We ran HSE06 on PbSiGe3O9 (space group P-6c2) (remark: doubtful: it includes the strain energy of another functional's geometry) and found that its ΔH_mix relative to PbSi4O9 (P-6c2) and PbGe4O9 (P-6c2) is 36.36 meV atom⁻¹.